compound	space group	theory	magnetocrystalline anisotropy constant [MJ/m³]	magnetic anisotropy energy (MAE) [meV per magnetic atom]
orthorhombic LaFe2Ga3	No. 63	r²SCAN+SOC	0.51	0.17